Al2AsSb (P-4m2, no. 115)
functional: PBE+D3(BJ)
transverse speed of sound in a polycrystal: 2.901 km/s
elastic Debye temperature: 325.1 K

rutile magnesium fluoride (P42/mnm, no. 136), +2% uniaxial strain along [001], other dimensions held
functional: GGA-PBEsol
computed smallest direct gap: 6.715 eV
experiment: unstrained MgF2 (P42/mnm): band gap 12.0 eV